First-principles data

Li2CdGeSe2Te2 (space group Fmm2), +2% biaxial strain in the (010) plane, other dimensions held
functional: hybrid DFT (HSE06)
remark: without LO-TO splitting
highest Γ-point phonon frequency: 323 cm⁻¹

RbBe4As3 (space group P4/mmm)
functional: DFT-PBEsol
remark: without LO-TO splitting
highest Γ-point phonon frequency: 554 cm⁻¹

Sc2O2S (space group P-3m1)
functional: PET-OMat-S+D3(BJ) (machine-learned potential)
remark: without LO-TO splitting
highest Γ-point phonon frequency: 499 cm⁻¹

K2TlAsCl6 (space group R3)
functional: DFT (r2SCAN)
remark: without LO-TO splitting
highest Γ-point phonon frequency: 257 cm⁻¹

KSnFI2 (space group P21/m), +3% biaxial strain in the (001) plane
functional: SevenNet-l3i5+D3(BJ) (machine-learned potential)
remark: doubtful: it relaxed to a cell whose proportions differ from the given one's by over 8%; without LO-TO splitting
highest Γ-point phonon frequency: 327 cm⁻¹

CaO3 (space group Aea2)
functional: SevenNet-0 (machine-learned potential)
remark: without LO-TO splitting
highest Γ-point phonon frequency: 806 cm⁻¹

ScZrZn2 (space group P4/mmm)
functional: hybrid DFT (HSE06)
remark: without LO-TO splitting
highest Γ-point phonon frequency: 213 cm⁻¹

CaRh3Ga2 (space group P6/mmm)
functional: hybrid DFT (HSE06)
remark: without LO-TO splitting
highest Γ-point phonon frequency: 288 cm⁻¹